DFT results

OsBaGeO<sub>6</sub> (P-31m) | r2SCAN | cell volume per atom 15 Å³/atom
ScRhPtSn (I-4m2) | LAK (remark: doubtful: the average over energy may be far from the value at the Fermi level itself, and can even change the other way) | mean density of states in a window of roughly ±0.2 eV centred on E<sub>F</sub> 0.304 states/eV per atom
Al<sub>2</sub>CoSO<sub>8</sub> (Cmmm) | r2SCAN | cell volume per atom 8 Å³/atom
ZrSPo (Pnma), +2% uniaxial strain along [100] | r2SCAN+D3(BJ) | distance from zirconium to the furthest atom in its first coordination sphere 2.556 angstrom | average transverse strain -0.342 %
CoLa<sub>2</sub>MgO<sub>6</sub> (R-3) | SOGGA11 | magnetic moment per atom 0.1 μ_B/atom
xenotime-type scandium orthophosphate, +0.8% uniaxial strain along [100] | r2SCAN | energy difference ΔE with respect to the unstrained lattice 0.411 meV per atom | σ (uniaxial, tension positive) 2.060 GPa
CaAg<sub>2</sub>Ge (Fm-3m) | PBEsol | mean density of states in a window of roughly ±0.2 eV centred on E<sub>F</sub> 0.226 states/eV per atom | mean carrier speed at the Fermi energy 8.489 10⁵ m/s | C11 68.09 GPa | C12 68.49 GPa | C44 19.69 GPa
CdZr<sub>2</sub>N (Cmcm) | PBEsol | lowest optical-branch frequency at the BZ center (negative for an imaginary mode) 64.06 cm-1